## HgGeSe2, sheet, two layers, turned 180°, Se over Se
PBEsol results
remark: doubtful: the gap is so narrow that the bands may be crossed or inverted
theoretical direct gap Eg,dir: 0.142 eV